First-principles data

| Compound | Symmetry | Method | Calculated band-gap energy [eV] |
|---|---|---|---|
| Mg5Cd7Sn12As24 | C2 | r2SCANh | 0.88 |